Computed values

formula, system, method, remark, IR intensity per cell with the field normal to the surface [km/mol]
α-cristobalite SiO2(101) slab bearing 4.9 single silanols (≡Si-OH) per square nanometer of surface, "band of the O-H stretch of OH bonded to Hf (the 3rd highest in wavenumber of 3 such; one mode per cell) at the reacting site after the step O-HfCl(OH)2* + H2O → O-Hf(OH)3* + HCl (earlier: HfCl4 binds at O-H and loses Cl as HCl, then H2O replaces the grafted group's Cl with OH, releasing HCl (twice)), cell area 1.6 nm²", r2SCAN+rVV10, not checked against measurements; the product may have lower forms, 21